Simulation summary

According to HISS, defect complex of Fe_In and H near the interface of amorphous HfO₂ on amorphous In₂O₃ (depth in a-In₂O₃ = 3.0 Å, relative to interface 1) (remark: one site in one model; includes a wider rearrangement of the stack; involves a charge at which the stack's own anions bond to each other; not checked against measurements) has a thermodynamic charge-state transition energy (+4/+3) measured from the valence band top of amorphous In₂O₃ of 1.25 eV, a thermodynamic charge-state transition energy (+4/+2) measured from the valence band top of amorphous In₂O₃ of 1.83 eV and a thermodynamic charge-state transition energy (+3/+1) measured from the valence band top of amorphous In₂O₃ of 1.85 eV.